Ba3 Ni2 O6 (R-3c) / r²SCAN+U / theoretical E<sub>g</sub> (direct): 1.78 eV / theoretical band gap in the presence of spin-orbit coupling: 1.67 eV
Cd1 Mg5 S6 (C2/m) / HSE / theoretical E<sub>g</sub> (direct): 3.08 eV / theoretical band gap in the presence of spin-orbit coupling: 3.07 eV / mass density: 3.27 g/cc / energy above the lowest-energy combination of other phases: 35 meV per atom
MgTe (Fm-3m) / HSE / theoretical E<sub>g</sub> (direct): 3.08 eV / theoretical band gap in the presence of spin-orbit coupling: 0.77 eV / mass density: 4.83 g/cc / energy above the lowest-energy combination of other phases: 70 meV per atom; vs lab value: MgTe (phase not stated): band gap = 3.49 eV; MgTe (wurtzite, P63mc): density = 3.85 g/cm³; MgTe (zincblende, F-43m): band gap = 3.4 eV (direct, low temperature)
La2 S5 Sn1 (Pbam) / HSE / theoretical E<sub>g</sub> (direct): 0.73 eV / theoretical band gap in the presence of spin-orbit coupling: 0.58 eV
K2 Si1 Te4 Zn1 (I-42m) / r²SCAN / theoretical E<sub>g</sub> (direct): 1.41 eV
Cl1 H2 N1 Zn1 (I4mm) / r²SCAN / theoretical E<sub>g</sub> (direct): 4.04 eV
C10 Cs6 K4 Pd3 Pt2 (C2/m) / HSE / theoretical E<sub>g</sub> (direct): 2.05 eV / theoretical band gap in the presence of spin-orbit coupling: 1.73 eV
CdZn2(CN2)3 (F222) / HSE / theoretical E<sub>g</sub> (direct): 4.78 eV